amorphous oxide with a metal composition of In:Ga:Zn = 1:1:4, Zn atom (bonded to 4 O; 3.24 Å from the defect) at an O vacancy (charge +2; the missing O was bonded to 1 In, 1 Ga and 2 Zn; nearest metals Zn at 2.1 Å, Zn at 2.3 Å, Ga at 2.3 Å, In at 2.6 Å and Ga at 2.9 Å)
functional: DFT (r2SCAN)
remark: not checked against measurements; a learned potential made the glass; without the cell's charged background, about 0.2 eV higher per unit of positive charge; with the core hole its sign may differ
Zn 1s BE shift (initial state only) vs. mean Zn BE of the defect-free film: 0.33 eV
initial-state contribution to the Zn 1s binding energy shift, referenced to the same atom with no defect present: 0.06 eV

Ge [Fd-3m], interstitial Co at the 90° Shockley partial, Burgers vector 1/6⟨112⟩, line along ⟨110⟩, glide plane (111), core structure: glide set, with the double-period reconstruction, one defect per 16.1 Å of line
functional: DFT (r2SCAN)
remark: this method missed its lab check in Si
segregation energy to the dislocation with EF at VBM + 0.02 eV, sign chosen so that positive means attraction: 0.44 eV
segregation energy to the dislocation with EF at VBM + 0.24 eV, sign chosen so that positive means attraction: 0.66 eV